Computed values

According to r2SCAN, SrY$_2$P [R-3m, No. 166] (lattice parameters set to CaY$_2$P values) has a mean nearest-neighbour (NN) spacing of 3.027 Å and a mean distance d$_{avg}$ of the 12 nearest atoms from the Sr site of 3.956 Å.
According to r2SCAN, LiMoOsAl [F-43m, No. 216] (biaxially strained by +2.4% in the (001) plane, cell otherwise fixed) has a mean nearest-neighbour (NN) spacing of 2.657 Å, a minimum first-shell distance around Li of 2.657 Å and a maximum first-shell Li–neighbour separation r$_{max}$ of 2.657 Å.
According to PBEsol, Ti$_4$NO [P2/m, No. 10] (lattice parameters set to Ti$_4$CO values) has a mean nearest-neighbour (NN) spacing of 2.085 Å and a mean distance d$_{avg}$ of the 6 nearest atoms from the N site of 2.083 Å.
At the r2SCAN+D3(BJ) level, SbO$_2$At [Cmcm, No. 63] (biaxially strained by +2% in the (001) plane, cell otherwise fixed) shows a mean nearest-neighbour (NN) spacing of 2.317 Å, a minimum first-shell distance around Sb of 1.976 Å and a maximum first-shell Sb–neighbour separation r$_{max}$ of 2.109 Å.
At the r2SCAN level, AgGaSeTe [I2$_1$2$_1$2$_1$, No. 24] (lattice parameters set to AgInSeTe values) shows a mean nearest-neighbour (NN) spacing of 2.645 Å and a mean distance d$_{avg}$ of the 4 nearest atoms from the Ga site of 2.613 Å.
According to HSE06, SrLa$_2$S$_2$F$_4$ [I4/mmm, No. 139] (biaxially strained by +1% in the (001) plane, cell otherwise fixed) has a mean nearest-neighbour (NN) spacing of 2.623 Å, a minimum first-shell distance around S of 2.917 Å and a maximum first-shell S–neighbour separation r$_{max}$ of 3.194 Å.
According to PBEsol, AuGeTe$_4$ [C2/m, No. 12] (biaxially strained by +2.4% in the (010) plane, cell otherwise fixed) has a mean nearest-neighbour (NN) spacing of 2.836 Å.
At the r2SCAN level, BaS3 [Aea2] (+2.4% uniaxial strain along [010], other dimensions held) shows a mean nearest-neighbour (NN) spacing of 2.348 Å, a minimum first-shell distance around Ba of 3.154 Å and a maximum first-shell Ba–neighbour separation r$_{max}$ of 3.536 Å.
At the PBEsol level, TiAu$_2$Zn [P4/mmm, No. 123] (lattice parameters set to ScAu$_2$Zn values) shows a mean nearest-neighbour (NN) spacing of 2.804 Å and a mean distance d$_{avg}$ of the 14 nearest atoms from the Ti site of 3.002 Å.
According to HSE06, GaBP$_2$ [P3m1, No. 156] (biaxially strained by +3% in the (0001) plane, cell otherwise fixed) has a mean nearest-neighbour (NN) spacing of 2.126 Å, a minimum first-shell distance around P of 1.987 Å and a maximum first-shell P–neighbour separation r$_{max}$ of 2.375 Å.
At the r2SCAN level, YNiSb [P6$_3$/mmc, No. 194] (lattice parameters set to YNiAs values) shows a mean nearest-neighbour (NN) spacing of 2.556 Å and a mean distance d$_{avg}$ of the 3 nearest atoms from the Sb site of 2.320 Å.
According to r2SCAN, La$_3$Zn$_2$Sn [P4/mmm, No. 123] (lattice parameters set to La$_3$Zn$_2$Al values) has a mean nearest-neighbour (NN) spacing of 3.234 Å and a mean distance d$_{avg}$ of the 8 nearest atoms from the Sn site of 3.380 Å.
According to r2SCAN, hcp elemental iron [P6$_3$/mmc, No. 194] (+0.75% [0001]/[1-100] shear strain) has a mean nearest-neighbour (NN) spacing of 2.373 Å, a minimum first-shell distance around Fe of 2.373 Å and a maximum first-shell Fe–neighbour separation r$_{max}$ of 2.434 Å.
According to r2SCAN, Mg$_2$Zn$_2$S$_3$Se [Pm, No. 6] (uniaxially strained by +1.6% along [010], zero transverse strain) has a mean nearest-neighbour (NN) spacing of 2.389 Å, a minimum first-shell distance around Se of 2.461 Å and a maximum first-shell Se–neighbour separation r$_{max}$ of 2.568 Å.
At the r2SCAN level, Tl$_2$Au$_2$Se$_3$S [Amm2, No. 38] (uniaxially strained by +2.4% along [010], zero transverse strain) shows a mean nearest-neighbour (NN) spacing of 2.695 Å, a minimum first-shell distance around S of 2.394 Å and a maximum first-shell S–neighbour separation r$_{max}$ of 2.394 Å.
At the r2SCAN level, ZrNbN$_2$ [P-6, No. 174] (lattice parameters set to ZrWN$_2$ values) shows a mean nearest-neighbour (NN) spacing of 2.111 Å and a mean first-shell distance ⟨R⟩ for the Nb site of 2.128 Å.